| crystal | symmetry | system | theory | remark | result |
|---|---|---|---|---|---|
| reaction Rh(acac)(cod)* → Rh(CH3C(O)CHC(CH2)O)(cod)* + H* on Rh(111) precovered with 1.3 acac per nm² | - | 1.57 nm² cell, acac: acetylacetonate, cod: 1,5-cyclooctadiene | harmonic transition-state theory on rev-vdW-DF2 | this method missed its lab check on clean surfaces' barriers; any barrier to entering the layer is left out; may be too fast, as any rise to the separated fragments isn't counted | log10 of the reactive uptake coefficient at 300 °C, excluding site blocking by the layer 0.0 |
| the reaction Mo(CO)2* → Mo(CO)* + CO* on Mo(111) | - | - | harmonic transition-state theory on RPBE//rev-vdW-DF2 | the saddle has no imaginary mode on a rigid slab | log10 k_fwd (s⁻¹) at 200 °C 10.5; log10 k_fwd (s⁻¹) at 300 °C 11.1; log10 k_fwd (s⁻¹) at 400 °C 11.5; log10 kb (s⁻¹ per site, unit coverages) at 300 °C 10.6 |
| Co-Al compound CoAl | Pm-3m | freestanding (110) thin film (t = 1.2 nm), thickness: 6 atomic layers, adsorbate: Cl (ordered, top side only), coverage: 8.9 atoms/nm² | r2SCAN on rescaled PBEsol geometries | not checked against measurements; the adsorbed atoms are so close that they probably repel and overlap | adsorption energy per Cl atom relative to ½ Cl2 (negative = bound, no ZPE) -1.83 eV |
| (110)-oriented MgF2 surface | - | reaction Mg* + 2 F* + 2 Al(CH3)3(g) → Mg vacancy + Mg(CH3)2(g) + 2 AlF(CH3)2(g) at a top Mg atom (originally bonded to 5 F), lateral cell area of 1.58 nm² | r2SCAN+rVV10 | this method missed its lab check on which materials etch | net reaction energy per atom removed 6.14 eV |